Computed values

Q: What does PET-OMat-S (machine-learned potential) give for orthorhombic Ti3Ta2NbV3Ru3 [Cmm2]?
A: The frequency of the lowest Γ-point optical mode (negative values denote imaginary frequencies) is 113.7 cm^-1.

Q: What does SevenNet-l3i5 (machine-learned potential) give for AgCuSb2S4 [I-42m]?
A: The frequency of the lowest Γ-point optical mode (negative values denote imaginary frequencies) is -43.41 cm^-1.

Task: estimate the HSE06 hybrid DFT result for rhombohedral CsTaO3 [R-3].
Answer: computed E_g^dir 5.710 eV

Task: estimate the r2SCAN meta-GGA result for cubic Rb2LuAgCl6 [Fm-3m] (remark: without LO-TO splitting).
Answer: maximum zone-center phonon frequency (no LO-TO splitting) 310 cm^-1

Q: What does r2SCAN meta-GGA give for rhombohedral LuScSe2 [R-3m]?
A: The product of resistivity and electron mean free path in the ab plane is 10.26 10⁻¹⁶ Ω m² and the bulk resistivity × MFP, c direction is 11.66 10⁻¹⁶ Ω m².

Task: estimate the DFT (PBEsol) result for CuZrSn [P63mc].
Answer: E_f -0.45 eV atom⁻¹

Q: What does HSE06 hybrid DFT give for orthorhombic TiRu2RhAl2 [Cmmm]?
A: The DOS within ~0.2 eV of E_F is 0.237 states/eV per atom, the polycrystalline shear modulus in the Voigt-Reuss-Hill approximation is 125.0 GPa, the modulus of elasticity (Hill average) is 317.5 GPa, the ν_VRH is 0.270, the longitudinal sound velocity v_l (polycrystalline) is 6.890 km s⁻¹ and the speed of sound (shear waves, polycrystal) is 3.869 km s⁻¹.

Q: What does DFT (PBEsol) give for trigonal BaTiNb2O8 [P-3m1]?
A: The bulk modulus B is 71 GPa.

Task: estimate the PET-MAD-S 1.6+D3(BJ) (machine-learned potential) result for RaMgPH [P3m1] (+0.5% biaxial strain in the (0001) plane) (remark: without LO-TO splitting).
Answer: maximum zone-center phonon frequency (no LO-TO splitting) 1040 cm^-1

Task: estimate the HSE06 hybrid DFT result for tetragonal TaAg [P4/mmm].
Answer: atomic volume 17.4 Å3/atom

Q: What does SCAN+rVV10 give for MoNi2Al [P4/mmm]?
A: The E_f is -0.35 eV atom⁻¹.

Q: What does HSE06 hybrid DFT give for monoclinic In3AlN3Sb [Cm] (remark: without LO-TO splitting)?
A: The maximum zone-center phonon frequency (no LO-TO splitting) is 630 cm^-1.

Q: What does r2SCAN+D3(BJ)-ATM give for tetragonal ScZrZn [P4/nmm]?
A: The E_f is -0.24 eV atom⁻¹.

Q: What does DFT-LDA give for AgNa2YCl6 [R3] (remark: doubtful)?
A: The m_h* (harmonic average over directions) is 2.465 m_0.

Task: estimate the DFT-LDA result for orthorhombic In6P5As [Pmm2].
Answer: E_f -0.22 eV atom⁻¹

Task: estimate the DFT-LDA result for orthorhombic Cu2GeS3 [Imm2] (+2.4% uniaxial strain along [001]).
Answer: atomic volume 17.6 Å3/atom

Task: estimate the AM05 result for cubic SrLaAgAl [F-43m].
Answer: DOS within ~0.2 eV of E_F 0.777 states/eV per atom and average Fermi velocity 3.785 10⁵ m/s

Task: estimate the DFT (PBEsol) result for rhombohedral Cd4ZnTe5 [R3m].
Answer: computed E_g^dir 0.636 eV
As measured, Cd0.8Zn0.2Te (alloy, F-43m) has an optical gap of 1.57 eV (300 K, transmission cut-on energy, optical transmission).

Task: estimate the HSE06 hybrid DFT result for tetragonal MgPt2Ga [P4/mmm].
Answer: DOS within ~0.2 eV of E_F 0.205 states/eV per atom, polycrystalline shear modulus in the Voigt-Reuss-Hill approximation 74.85 GPa, modulus of elasticity (Hill average) 195.7 GPa, elastic tensor component C11 248.6 GPa, elastic tensor component C12 139.1 GPa and elastic tensor component C13 126.5 GPa

Task: estimate the r2SCAN meta-GGA result for orthorhombic TiW2Pt [Ama2].
Answer: atomic volume 15.7 Å3/atom

Q: What does DFT (PBEsol) give for monoclinic VWCN [Pm] (on the lattice of TaWCN) (remark: doubtful)?
A: The electron-phonon resistivity at 300 K is 28.7 μΩ·cm.

Task: estimate the r2SCAN+rVV10 result for orthorhombic YIn2GaN4 [Pmm2].
Answer: computed band gap 1.07 eV

Task: estimate the r2SCAN meta-GGA result for cubic Fr2KYBr6 [Fm-3m].
Answer: lattice parameter a 11.80 Å, ρ_calc 4.257 g/cm^3 and average distance from each atom to its closest neighbor 3.094 Å

Task: estimate the HSE06 hybrid DFT result for cubic Sr6ZrO8 [Fm-3m] (+4.5% uniaxial strain along [111]).
Answer: computed E_g^dir 5.066 eV

Q: What does mBJ give for rhombohedral MnMgC2O6 [R-3]?
A: The net spin moment is 0.50 μB/atom.

Task: estimate the PET-MAD-S 1.6 (machine-learned potential) result for tetragonal KLi2AsS4 [I-42m].
Answer: elastic tensor component C44 17.72 GPa, ω_max(Γ) of the simulation cell 403.3 cm^-1, ν_VRH 0.258, longitudinal sound velocity v_l (polycrystalline) 4.755 km s⁻¹, speed of sound (shear waves, polycrystal) 2.717 km s⁻¹ and θ_D from elastic constants 318.9 K

Q: What does DFT (PBEsol) give for tetragonal AgZn2InSe4 [I-42m]?
A: The E_f is -0.51 eV atom⁻¹.

Task: estimate the r2SCAN meta-GGA result for L12 MnNi3 [Pm-3m] (+2% uniaxial strain along [001]).
Answer: frequency of the lowest Γ-point optical mode (negative values denote imaginary frequencies) 207.9 cm^-1

Task: estimate the QSGW result for rock-salt ZnO [Fm-3m] (+1.5% uniaxial strain along [001]).
Answer: computed E_g^dir 4.747 eV
Experiment gives unstrained ZnO (hexagonal, P63mc) a band gap of 3.35 eV.

Q: What does r2SCAN meta-GGA give for Rh3Al [Pm-3m]?
A: The E_f is -0.48 eV atom⁻¹.

Q: What does DFT (PBEsol) give for tetragonal ZrAg2Au [I4/mmm] (remark: without LO-TO splitting)?
A: The maximum zone-center phonon frequency (no LO-TO splitting) is 195 cm^-1.

Q: What does PBEsol+DMFT give for tetragonal CoSi2 [P4/mmm]?
A: The highest long-lived on-site d-electron moment in the paramagnetic (PM) phase is 0.198 μB, the largest unscreened (instantaneous) d-shell local moment is 1.299 μB and the quasiparticle mass renormalisation is 1.322.